First-principles data

crystal	case	method	remark	energy barrier measured from the adsorbed state [eV]	E_TS − E(separated reactants) [eV]	barrier for the back reaction of the adsorbed products [eV]	energetic span of the reaction path, desorption included (largest rise from any state to a later one) [eV]
α-cristobalite SiO2(101) with 4.9 single silanols per nm²	reaction O-WF5* + SiH4 → O-WHF4* + SiH3F (ligand swap with a co-reactant; following O-H* + WF6 → O-WF5* + HF; the grafted W is bonded to one O of the surface), 1.63 nm² cell	rev-vdW-DF2//r2SCAN+rVV10	not checked against measurements	1.05	0.82	0.53	1.05